O vacancy that has trapped two H in amorphous In–Ga–Zn oxide of composition In:Ga:Zn = 10:1:1, averaged over sites
functional: DD-PBE0 + transition-state theory with r2SCAN prefactors
remark: a learned potential made the glass; not checked against measurements; a larger cell would probably lower r2SCAN's barrier at most sites
log10 of the per-second rate, lowest barrier, for 2 M–H → H₂ at charge 0 and 100 °C: -4.1
log10 of the per-second rate, lowest barrier, for 2 M–H → H₂ at charge 0 and 250 °C: 0.9
log10 of the per-second rate, lowest barrier, for 2 M–H → H₂ at charge 0 and 400 °C: 3.7

bixbyite In2O3 in Ia-3, interstitial H next to interstitial O, in its lowest form at each charge
functional: DD-r2SCAN
remark: not checked against measurements
ΔV_rel (q = +1, E_F = E_V): 11.1 Å3
relaxation volume in charge state +1 with the Fermi level at the conduction band minimum: 16.8 Å3
biaxial strain coefficient of the defect formation energy ((001) plane, tensile positive), lowest value over all orientations, charge state +1, Fermi energy at the valence-band edge: -173 meV/%
biaxial strain coefficient of the defect formation energy ((001) plane, tensile positive), highest value over all orientations, charge state +1, Fermi energy at the valence-band edge: -76 meV/%
strain sensitivity of the defect formation energy under [110] uniaxial tensile stress, signed minimum over orientations (q = +1, Fermi level at VBM): -69 meV/%
upper limit over orientations of the formation energy vs. tensile strain slope, uniaxial stress along [110], charge +1, Fermi energy at the valence band edge: -21 meV/%

Si₃Ge in the P-4m2 structure with 2.08% substitution of Ge by Al (2.5×10²⁰ cm⁻³), ordered-alloy model without spin-orbit coupling, periodic arrangement of neutral dopant atoms, undoped bulk r2SCAN cell dimensions
functional: r²SCAN
remark: not checked against measurements
Fermi-surface band velocity as a fraction of the undoped band's, corrected for folding by the dopant superlattice: 0.98
unfolded-band spectral weight at k_F: 94 %
Al-projected weight of the band at E_F: 1.3 %
band weight on replaced host atom (undoped, at FS): 0.7 %

alpha-Al₂O₃, missing oxygen atom (VO), net magnetization 0 μB (q = +2), 1 μB (q = +1)
functional: HISS
offset ΔQ of the potential energy curve minima for charge states +2 and +1: 1.83 amu^½ Å
maximum displacement of any atom between the q = +2 and q = +1 geometries: 0.18 angstrom

the gas-phase dissociation WOCl4(NCMe)⁻ (in loosely held pieces) → WOCl3(NCMe) + Cl⁻, NCMe: acetonitrile
functional: ωB97M-V//ωB97X-D3(BJ)
remark: not checked against measurements
D(0 K): 2.38 eV

S-decorated asymmetric Σ75 (3 4̄ 0)/(2 1̄1 10) grain boundary (52.2°) in bcc Mo, lowest-energy configuration from the search, coverage 5.37 nm⁻²
functional: PBEsol
remark: not checked against measurements; the solute changed the boundary's structure; a lower structure may exist
mean solute segregation energy relative to the most stable bulk Mo site (negative for binding): -2.35 eV

bare TiN(100), reaction Ru(dmbd)(CO)3 → Ru(dmbd)(CO)2* + CO* (Ru(dmbd)(CO)3 = tricarbonyl(2,3-dimethylbutadiene)ruthenium) at a full inhibitor layer of butanal (bound by butanal → C4H7O* + ½ H2; 5.6 per nm²), 1.78 nm² cell, gas at 10 Pa
functional: transition-state theory on optB88-vdW//r2SCAN+rVV10
remark: not checked against measurements; a higher saddle may lie on the way; from a constrained structure, not a true saddle; the inhibitors move aside, over an unknown barrier; the product can fall back, so it assumes a further step that takes 1 s; the true top may be higher; with estimated vibrations
common logarithm of the net per-site reaction rate in s⁻¹ at 150 °C, competition from other reactions ignored: -38.2
common logarithm of the net per-site reaction rate in s⁻¹ at 250 °C, competition from other reactions ignored: -34.1
common logarithm of the net per-site reaction rate in s⁻¹ at 350 °C, competition from other reactions ignored: -31.2

Si₀.₅Ge₀.₅(100)-2×1 with one Cl saturating the dangling bond of each dimer atom, etch step (*Ge)2SiCl2 + HCl(g) → (*Ge)SiCl3 + *GeH (HCl breaking the Si-Ge back bond; once the site has reacted with 1 Cl2), at the silicon atom that originally has 2.03 and 2.09 Å Si-Cl bonds and 2.37 and 2.43 Å Si-Ge bonds, losing the 2.37 Å bond, 1.22 nm² per cell
functional: RPBE//r2SCAN+rVV10
remark: not checked against measurements; includes the strain of a crowded layer; one random arrangement of the alloy
reactant adsorption energy (negative if bound): 0.09 eV
reaction energy from separated reactants to product at the most favorable site found: -0.29 eV